{"compound": "WO3", "space_group": "#62", "method": "r²SCAN + SOC", "remark": "The undoped crystal's own electrons and holes change the coefficient by 10 μV/K or more up to 10¹⁹ per cm³ at 900 K, and the second set's often at heavier doping and lower temperature too. Those values hang on the gap, and on giving electrons and holes the same relaxation time. r2SCAN usually makes a gap too narrow. HSE06 gives these bands a gap of 1.95 eV", "undoped Seebeck coefficient (a, 900 K) [μV/K]": -597, "undoped Seebeck coefficient (b, 900 K) [μV/K]": -646, "undoped Seebeck coefficient (c, 900 K) [μV/K]": -592}
{"compound": "Sr2Bi3", "space_group": "Pnna", "method": "HSE06 + SOC", "undoped Seebeck coefficient (a, 300 K) [μV/K]": -25, "undoped Seebeck coefficient (a, 600 K) [μV/K]": -41, "undoped Seebeck coefficient (a, 900 K) [μV/K]": -48, "undoped Seebeck coefficient (b, 300 K) [μV/K]": -5, "undoped Seebeck coefficient (b, 600 K) [μV/K]": -9, "undoped Seebeck coefficient (b, 900 K) [μV/K]": -12}
{"compound": "Ag4SnP10", "space_group": "R3m", "method": "r²SCAN + SOC", "remark": "The undoped crystal's own electrons and holes change the coefficient by 10 μV/K or more up to 10²⁰ per cm³ at 300 K, up to 10²⁰ at 600 K and up to 10²⁰ at 900 K, and the second set's often at heavier doping and lower temperature too. Those values, of which some even have their sign reversed, hang on the overlap, and on giving electrons and holes the same relaxation time. r2SCAN can close a real gap. HSE06 gives these bands no gap", "undoped Seebeck coefficient (300 K) [μV/K]": 4, "undoped Seebeck coefficient (600 K) [μV/K]": -1, "undoped Seebeck coefficient (900 K) [μV/K]": -11}
{"compound": "HfZr2Ni4Sb4", "space_group": "#121", "method": "r²SCAN + SOC", "remark": "The undoped crystal's own electrons and holes change the coefficient by 10 μV/K or more up to 10¹⁸ per cm³ at 600 K and up to 10¹⁹ at 900 K, and the second set's often at heavier doping and lower temperature too. Those values, of which some even have their sign reversed, hang on the gap, and on giving electrons and holes the same relaxation time. HSE06 gives these bands a gap of 0.82 eV", "undoped Seebeck coefficient (a, 600 K) [μV/K]": 138, "undoped Seebeck coefficient (a, 900 K) [μV/K]": -31, "undoped Seebeck coefficient (c, 600 K) [μV/K]": -474, "undoped Seebeck coefficient (c, 900 K) [μV/K]": -337}
{"compound": "SmAlGe", "space_group": "#109", "method": "HSE06 hybrid DFT", "undoped Seebeck coefficient (a, 300 K) [μV/K]": -1, "undoped Seebeck coefficient (a, 600 K) [μV/K]": 5, "undoped Seebeck coefficient (a, 900 K) [μV/K]": 6, "undoped Seebeck coefficient (c, 300 K) [μV/K]": -5, "undoped Seebeck coefficient (c, 600 K) [μV/K]": 16, "undoped Seebeck coefficient (c, 900 K) [μV/K]": 18}
{"compound": "La4YN5", "space_group": "I4", "method": "r²SCAN + SOC", "remark": "The undoped crystal's own electrons and holes change the coefficient by 10 μV/K or more up to 10¹⁹ per cm³ at 600 K and up to 10²⁰ at 900 K, and the second set's often at heavier doping and lower temperature too. Those values, of which some even have their sign reversed, hang on the gap, and on giving electrons and holes the same relaxation time. r2SCAN usually makes a gap too narrow. HSE06 gives these bands a gap of 0.92 eV", "undoped Seebeck coefficient (a, 300 K) [μV/K]": -540, "undoped Seebeck coefficient (a, 600 K) [μV/K]": -295, "undoped Seebeck coefficient (a, 900 K) [μV/K]": -218, "undoped Seebeck coefficient (c, 300 K) [μV/K]": 542, "undoped Seebeck coefficient (c, 600 K) [μV/K]": 341, "undoped Seebeck coefficient (c, 900 K) [μV/K]": 263}
{"compound": "BaAu2GeTe4", "space_group": "#23", "method": "r²SCAN + SOC", "remark": "The undoped crystal's own electrons and holes change the coefficient by 10 μV/K or more up to 10¹⁹ per cm³ at 300 K, up to 10²⁰ at 600 K and up to 10²⁰ at 900 K, and the second set's often at heavier doping and lower temperature too. Those values hang on the overlap, and on giving electrons and holes the same relaxation time. r2SCAN can close a real gap. HSE06 gives these bands a gap of 0.11 eV", "undoped Seebeck coefficient (c, 300 K) [μV/K]": -16, "undoped Seebeck coefficient (c, 600 K) [μV/K]": -11, "undoped Seebeck coefficient (c, 900 K) [μV/K]": -12}
{"compound": "LiBa2Si3", "space_group": "Fddd", "method": "r²SCAN + SOC", "remark": "The undoped crystal's own electrons and holes change the coefficient by 10 μV/K or more up to 10¹⁹ per cm³ at 300 K, up to 10²⁰ at 600 K and up to 10²¹ at 900 K, and the second set's often at heavier doping and lower temperature too. Those values, of which some even have their sign reversed, hang on the gap, and on giving electrons and holes the same relaxation time. r2SCAN usually makes a gap too narrow. HSE06 gives these bands a gap of 0.35 eV", "undoped Seebeck coefficient (a, 300 K) [μV/K]": -368, "undoped Seebeck coefficient (a, 600 K) [μV/K]": -194, "undoped Seebeck coefficient (a, 900 K) [μV/K]": -149, "undoped Seebeck coefficient (b, 300 K) [μV/K]": -271, "undoped Seebeck coefficient (b, 600 K) [μV/K]": -131, "undoped Seebeck coefficient (b, 900 K) [μV/K]": -81}
{"compound": "ZnInGaTe4", "space_group": "#82", "method": "r²SCAN + SOC", "undoped Seebeck coefficient (a, 600 K) [μV/K]": -411, "undoped Seebeck coefficient (a, 900 K) [μV/K]": -307, "undoped Seebeck coefficient (c, 600 K) [μV/K]": -231, "undoped Seebeck coefficient (c, 900 K) [μV/K]": -72}
{"compound": "KPrTe2", "space_group": "#166", "method": "r²SCAN + SOC", "undoped Seebeck coefficient (a, 600 K) [μV/K]": 42, "undoped Seebeck coefficient (a, 900 K) [μV/K]": -86, "undoped Seebeck coefficient (c, 600 K) [μV/K]": -648, "undoped Seebeck coefficient (c, 900 K) [μV/K]": -446}
{"compound": "AgSbTe2", "space_group": "#166", "method": "r²SCAN + SOC", "remark": "The undoped crystal's own electrons and holes change the coefficient by 10 μV/K or more up to 10²¹ per cm³ at 300 K, up to 10²¹ at 600 K and up to 10²¹ at 900 K, and the second set's often at heavier doping and lower temperature too. Those values hang on the overlap, and on giving electrons and holes the same relaxation time. r2SCAN can close a real gap. HSE06 gives these bands no gap", "undoped Seebeck coefficient (a, 300 K) [μV/K]": 25, "undoped Seebeck coefficient (a, 600 K) [μV/K]": 30, "undoped Seebeck coefficient (a, 900 K) [μV/K]": 24, "undoped Seebeck coefficient (c, 300 K) [μV/K]": 13, "undoped Seebeck coefficient (c, 600 K) [μV/K]": 11, "undoped Seebeck coefficient (c, 900 K) [μV/K]": 2}
{"compound": "WMoS4", "space_group": "P-6m2", "method": "HSE06 + SOC", "undoped Seebeck coefficient (900 K) [μV/K]": -71}
{"compound": "BaYAgSe2S", "space_group": "Cmcm", "method": "r²SCAN + SOC", "undoped Seebeck coefficient (900 K) [μV/K]": -216}
{"compound": "hexagonal Na3P", "space_group": "#194", "method": "HSE06 + SOC", "undoped Seebeck coefficient (a, 600 K) [μV/K]": -708, "undoped Seebeck coefficient (a, 900 K) [μV/K]": -443, "undoped Seebeck coefficient (c, 600 K) [μV/K]": -863, "undoped Seebeck coefficient (c, 900 K) [μV/K]": -571}
{"compound": "CdSnAsP", "space_group": "#160", "method": "r²SCAN + SOC", "remark": "The undoped crystal's own electrons and holes change the coefficient by 10 μV/K or more up to 10²⁰ per cm³ at 300 K, up to 10²⁰ at 600 K and up to 10²⁰ at 900 K, and the second set's often at heavier doping and lower temperature too. Those values, of which some even have their sign reversed, hang on the overlap, and on giving electrons and holes the same relaxation time. r2SCAN can close a real gap. HSE06 gives these bands a gap of 0.05 eV", "undoped Seebeck coefficient (a, 300 K) [μV/K]": -34, "undoped Seebeck coefficient (a, 600 K) [μV/K]": -37, "undoped Seebeck coefficient (a, 900 K) [μV/K]": -47, "undoped Seebeck coefficient (c, 300 K) [μV/K]": -14, "undoped Seebeck coefficient (c, 600 K) [μV/K]": -29, "undoped Seebeck coefficient (c, 900 K) [μV/K]": -86}
{"compound": "GeSe", "space_group": "#166", "method": "r²SCAN + SOC", "remark": "The undoped crystal's own electrons and holes change the coefficient by 10 μV/K or more up to 10¹⁹ per cm³ at 300 K, up to 10²⁰ at 600 K and up to 10²⁰ at 900 K, and the second set's often at heavier doping and lower temperature too. Those values, of which some even have their sign reversed, hang on the gap, and on giving electrons and holes the same relaxation time. r2SCAN usually makes a gap too narrow. HSE06 gives these bands a gap of 0.19 eV", "undoped Seebeck coefficient (300 K) [μV/K]": -104, "undoped Seebeck coefficient (600 K) [μV/K]": -89, "undoped Seebeck coefficient (900 K) [μV/K]": -81}